DFT results

Sc₂Ge₂Te₅ (space group P3̄m1, No. 164) (-1% strain applied along the [11̄00] axis) was studied in rev-vdW-DF2, where its total energy per atom referenced to zero strain equals 0.627 meV per atom and its longitudinal stress in uniaxial tension (+) or compression (−) equals -0.667 GPa.
Within GFN1-xTB (tight binding), rocksalt titanium(III) nitride (+2% strain applied along the [001] axis) is found to have a total energy per atom referenced to zero strain of 3.324 meV per atom and a longitudinal stress in uniaxial tension (+) or compression (−) of 4.960 GPa.